Computed values

Crystal	Case	Method	Remark	Result
bare TiN(100)	MoO2Cl2 adsorbed on a full inhibitor layer of butanethiol (bound by BuSH → C4H9S* + ½ H2; 5.6 per nm²), 1.78 nm² cell	r2SCAN+rVV10	the reference layer relaxed to a lower form	shortest distance from the molecule's Mo to an inhibitor's H 2.93 angstrom; height of the precursor Mo atom above the topmost heavy atom of the undisturbed layer 3.1 angstrom; net charge of the adsorbed molecule by Bader charge analysis -0.21 e
hydroxylated monoclinic ZrO2(-111), with 4.5 bridging OH per nm², carrying the product of O-H* + MoCp2H2 → O-MoH2(C5H5)* + CpH	H2 adsorbed, in-plane cell area 1.33 nm², pressure of the gas 10 Pa	transition-state theory on HSE06-D3(BJ)//r2SCAN+rVV10	not checked against measurements	base-10 logarithm of the equilibrium fractional coverage of the intact adsorbate at 250 °C, without reactions -7.8
Si0.5Ge0.5(100)-(2×1), with one H on each dimer atom	reaction Ge-H* + Ru(tmm)(CO)3 → Ge-Ru(CO)3(tmm·H)* (Ru(tmm)(CO)3 = tricarbonyl(trimethylenemethane)ruthenium), 1.22 nm² cell	r2SCAN+rVV10	this method missed its lab check on barriers; a higher saddle may lie on the way; an unconfirmed saddle; one random arrangement of the alloy	ETS − EIS, with the adsorbed state as initial state (IS) 1.54 eV; apparent activation energy relative to the separated reactants 1.12 eV
a-Al2O3 with an OH site density of 7.2 sites/nm²	reaction [C6H6N]* + WOCl4 → Cl* + [C6H6N]WOCl3 at a full inhibitor layer of aniline (bound by aniline + OH* → C6H6N* + H2O; 4.5 per nm²), less one molecule per cell,, in-plane cell area 1.11 nm², pressure of the gas 10 Pa	transition-state theory on r2SCAN+rVV10	not checked against measurements; from a constrained structure, not a true saddle; one patch of a glass that a learned potential made; the slab has a lower form; with estimated vibrations	lg(r_net / s⁻¹) per site, competing pathways excluded, T = 250 °C -3.1; lg(r_net / s⁻¹) per site, competing pathways excluded, T = 400 °C -2.6; lg(r_net / s⁻¹) per site, competing pathways excluded, T = 550 °C -2.2
hydroxylated (0001) surface of hexagonal La2O3 with 10.0 OH groups per nm²	reaction [C6H5N]H* + Hf(NMe2)4 → [C6H5N]Hf(NMe2)3* + HNMe2 (Hf(NMe2)4 = tetrakis(dimethylamido)hafnium) at a full inhibitor layer of aniline (bound by aniline + OH* → C6H6N* + H2O; 3.3 per nm²), in-plane cell area 1.20 nm², pressure of the gas 10 Pa	transition-state theory on optB88-vdW//r2SCAN+rVV10	not checked against measurements; a higher saddle may lie on the way; an unconfirmed saddle; other bonds change too; the slab has a lower form; the surface has many forms, and lower ones may exist; the true top may be higher; with estimated vibrations	activation energy for reaction out of the adsorbed state from the Arrhenius equation at 250 °C 1.59 eV; log10(k/s⁻¹) from the adsorbed state at 250 °C -4.8; lg of the reactive collision probability at the surface at 250 °C -18.0
bare W(110) slab	reaction Hf(NMe2)4 → C8H23HfN4* + H* (by C-H scission; Hf(NMe2)4 = tetrakis(dimethylamido)hafnium) at a full inhibitor layer of phenylphosphonic acid (bound by PhPO3H2 → PC6H6O3* + ½ H2; 2.0 per nm²), 1.48 nm² of surface per supercell	rev-vdW-DF2//r2SCAN+rVV10	not checked against measurements; other bonds change too	reaction energy from the separated reactants to the adsorbed products -1.49 eV
bare cubic TaN(100), distorted	reaction BuSH → SBu* + H* (by S-H scission, on the surface's metal atoms; BuSH = butanethiol), 1.54 nm² cell	r2SCAN+rVV10	a structure isn't fully relaxed; the ideal slab's distortion is peculiar to this cell	S–H separation at the saddle point for the bond that breaks 1.59 angstrom; lower bound on the magnitude of the imaginary vibrational frequency at the transition state 797 cm-1; ZPE correction to the transition-state energy, relative to the separated reactants -0.10 eV
a-HfO2 with an OH site density of 6.7 sites/nm²	diethylzinc adsorbed on a full inhibitor layer of aniline (bound by aniline + OH* → C6H6N* + H2O; 4.2 per nm²), 1.19 nm² of surface per supercell	transition-state theory on optB88-vdW//r2SCAN+rVV10	not checked against measurements; one patch of a glass that a learned potential made; with estimated vibrations	Arrhenius parameter Ea of molecular desorption at 250 °C 0.57 eV; log10 of the molecular desorption rate constant in s⁻¹ at 150 °C 10.2; log10 of the molecular desorption rate constant in s⁻¹ at 250 °C 11.5; log10 of the molecular desorption rate constant in s⁻¹ at 350 °C 12.4
Si(100)-(2×1) with two Cl per dimer, one on each dimer atom	reaction Mo(PhEt)2 → Mo(PhEt)* + PhEt (Mo(PhEt)2 = bis(ethylbenzene)molybdenum), 1.18 nm² of surface per supercell	rev-vdW-DF2//r2SCAN+rVV10	not checked against measurements; a structure isn't fully relaxed	reaction energy from the separated reactants to the separated products 1.21 eV
amorphous Ta2O5 (4.7 OH·nm⁻²) following chemisorption of Ru(chd)(CO)3 as Ru(chd)(CO)2* + CO	reaction Ru(chd)(CO)2* + H2 → RuH(CO)2(chd·H)* (and then RuC8H10O2 leaves to the gas), 1.27 nm² of surface per supercell	rev-vdW-DF2//r2SCAN+rVV10	not checked against measurements; one patch of a glass that a learned potential made; the precursor's own reaction is doubtful; the slab has a lower form	reaction energy from the separated reactants to the adsorbed products -0.35 eV; reaction energy from the separated reactants to the separated products 0.61 eV; by-product desorption energy 0.96 eV
bare Mo(110)	reaction Mo(CO)6 → Mo(CO)5* + CO* at a full inhibitor layer of octylphosphonic acid (bound by OctPO3H2 → PC8H18O3* + ½ H2; 5.9 per nm²), 1.54 nm² cell, gas at 10 Pa	transition-state theory on r2SCAN+rVV10	not checked against measurements; from a constrained structure, not a true saddle; the inhibitors move aside, over an unknown barrier; with estimated vibrations	lg(A/s⁻¹) for the forward reaction of the adsorbed reactant, T = 250 °C 9.0; log10(k/s⁻¹) from the adsorbed state at 250 °C -121.7
bare NiSi(010), in the setting Pnma, whose b is the shortest axis	reaction [C6H5N]H* + Hf(NMe2)4 → [C6H5N]Hf(NMe2)3* + HNMe2 (Hf(NMe2)4 = tetrakis(dimethylamido)hafnium) at a full inhibitor layer of aniline (bound by aniline → C6H6N* + H*; 2.7 per nm²), less one molecule per cell,, 1.13 nm² cell	r2SCAN+rVV10	not checked against measurements; the slab has a lower form	apparent activation energy relative to the separated reactants -0.60 eV; ETS − EIS, with the adsorbed state as initial state (IS) 0.56 eV; reaction energy from the separated reactants to the adsorbed products -1.53 eV; reaction energy from the separated reactants to the separated products -1.77 eV
a-SiO2 with an OH site density of 4.1 sites/nm²	reaction [C2H3O2]* + CoCp(CO)2 → [C2H3O2]Co(C5H5)(CO)* + CO (CoCp(CO)2 = dicarbonyl(cyclopentadienyl)cobalt) at a full inhibitor layer of acetic acid (bound by AcOH + OH* → C2H3O2* + H2O; 3.4 per nm²), in-plane cell area 1.45 nm², pressure of the gas 10 Pa	transition-state theory on optB88-vdW//r2SCAN+rVV10	not checked against measurements; one patch of a glass that a learned potential made; the slab has a lower form; with estimated vibrations	Arrhenius activation energy for desorption of the gaseous product at 250 °C 0.38 eV; log10[k_des(product) (s⁻¹)] at 250 °C 11.2
amorphous Si3N4 with 4.3 NH2 and 4.3 NH per nm²	reaction [C8H17O3P]H* + Ru(EtCp)2 → [C8H17O3P]Ru(EtCp)* + EtCpH (Ru(EtCp)2 = bis(ethylcyclopentadienyl)ruthenium) at a full inhibitor layer of octylphosphonic acid (bound by OctPO3H2 + NH2* → PC8H18O3* + NH3; 4.3 per nm²), less one molecule per cell,, 1.16 nm² cell, gas at 10 Pa	transition-state theory on HSE06-D3(BJ)//r2SCAN+rVV10	not checked against measurements; from a constrained structure, not a true saddle; its edge-sharing tetrahedra may be unusually reactive; one patch of a glass that a learned potential made; the reference layer relaxed to a lower form; the slab has a lower form; with estimated vibrations	activation energy for reaction out of the adsorbed state from the Arrhenius equation at 250 °C 1.92 eV; log10(k/s⁻¹) from the adsorbed state at 250 °C -5.5; log10(k_−1/s⁻¹) for the reverse step at 250 °C 12.3; log10 of the site-normalized forward reaction rate in s⁻¹ at 250 °C, treating the reaction as irreversible -14.8
bare Ru(0001) slab	tricarbonyl(2,3-dimethylbutadiene)ruthenium adsorbed on a full inhibitor layer of butanethiol (bound by BuSH → C4H9S* + ½ H2; 5.7 per nm²), less one molecule per cell,, 1.57 nm² of surface per supercell	rev-vdW-DF2//r2SCAN+rVV10	not checked against measurements	molecular adsorption energy (negative if bound) -0.53 eV
pristine NiAl(110)	reaction MoO2Cl2 → MoO2Cl* + Cl* at a full inhibitor layer of butanethiol (bound by BuSH → C4H9S* + ½ H2; 6.5 per nm²), 0.92 nm² of surface per supercell	rev-vdW-DF2//r2SCAN+rVV10	not checked against measurements; a product has no bond to the surface, and might desorb; includes a rearrangement of the surface; the inhibitors move aside, over an unknown barrier	reaction energy from the separated reactants to the adsorbed products -0.76 eV
bare Cu(111) slab	(2,4-dimethylpentadienyl)(ethylcyclopentadienyl)ruthenium adsorbed on a full inhibitor layer of aniline (bound by aniline → C6H6N* + ½ H2; 5.4 per nm²), 1.48 nm² of surface per supercell	r2SCAN+rVV10	-	shortest distance from the molecule's C to an inhibitor's H 2.55 angstrom; height of the precursor Ru atom above the topmost heavy atom of the undisturbed layer 3.8 angstrom; net charge of the adsorbed molecule by Bader charge analysis 0.01 e
CoSi2(111) (bare, Si-Co-Si termination)	reaction MoO2Cl2 → MoO2Cl* + Cl* at a full inhibitor layer of butanethiol (bound by BuSH → C4H9S* + H*; 3.6 per nm²), less one molecule per cell,, 1.10 nm² of surface per supercell	r2SCAN+rVV10	-	transition-state Bader charge of the reacting Mo atom 1.81 e; transition-state Bader charge of the reacting Cl atom -0.65 e
bare Pt(111) slab	bis(2,4-dimethylpentadienyl)ruthenium adsorbed, 1.07 nm² of surface per supercell	transition-state theory on r2SCAN+rVV10	its electronic state is in doubt; the adsorbed molecule has a nearly broken bond	Arrhenius parameter Ea of molecular desorption at 250 °C 3.07 eV; lg(A/s⁻¹) for desorption of the undissociated molecule, T = 250 °C 20.1; log10 of the molecular desorption rate constant in s⁻¹ at 150 °C -16.5; log10 of the molecular desorption rate constant in s⁻¹ at 250 °C -9.4; log10 of the molecular desorption rate constant in s⁻¹ at 350 °C -4.7; log10 of the molecular desorption rate constant in s⁻¹ at 450 °C -1.3
disordered RuO2 layer on Ru(0001), with 3.8 OH per nm² (a model of ruthenium's native oxide)	reaction [C4H9O3P]H* + Ru(EtCp)2 → [C4H9O3P]Ru(EtCp)* + EtCpH (Ru(EtCp)2 = bis(ethylcyclopentadienyl)ruthenium) at a full inhibitor layer of butylphosphonic acid (bound by BuPO3H2 + OH* → PC4H10O3* + H2O; 3.8 per nm²), less one molecule per cell,, 1.57 nm² of surface per supercell	rev-vdW-DF2//r2SCAN+rVV10	not checked against measurements; its electronic state is in doubt; one patch of a glass that a learned potential made; the reference layer relaxed to a lower form	reaction energy from the separated reactants to the adsorbed products 0.58 eV; reaction energy from the separated reactants to the separated products 1.64 eV
O-MoH(C5H5)2*-modified a-TiO2 (4.1 OH per square nanometre), the chemisorbed product of O-H* + MoCp2H2 → O-MoH(C5H5)2* + H2	reaction MoH(C5H5)2* + H2 → MoH2(C5H5)2* + H* (with that H on an atom that held the fragment, and then MoC10H12 leaves to the gas), in-plane cell area 1.46 nm², pressure of the gas 10 Pa	transition-state theory on r2SCAN+rVV10	not checked against measurements; an approximate top, which may be no true saddle; one patch of a glass that a learned potential made; with estimated vibrations	activation energy for reaction out of the adsorbed state from the Arrhenius equation at 250 °C 0.73 eV; lg(A/s⁻¹) for the forward reaction of the adsorbed reactant, T = 250 °C 11.3; log10(k/s⁻¹) from the adsorbed state at 250 °C 4.3; log10(k_−1/s⁻¹) for the reverse step at 250 °C 1.4; lg of the reactive collision probability at the surface at 250 °C -8.1
amorphous MoO3 with an OH density of 4.1 nm⁻², as a model of native Mo oxide	reaction O-H* + MoO2Cl2 → O-MoO2Cl* + HCl at a full inhibitor layer of acetic acid (bound by AcOH + OH* → C2H3O2* + H2O; 4.1 per nm²), less one molecule per cell,, in-plane cell area 1.46 nm², pressure of the gas 10 Pa	transition-state theory on rev-vdW-DF2//r2SCAN+rVV10	not checked against measurements; a structure isn't fully relaxed; from a constrained structure, not a true saddle; one patch of a glass that a learned potential made; the reference layer relaxed to a lower form; with estimated vibrations	activation energy for reaction out of the adsorbed state from the Arrhenius equation at 400 °C 0.38 eV; log10(k/s⁻¹) from the adsorbed state at 400 °C 10.4; lg of the reactive collision probability at the surface at 400 °C -4.2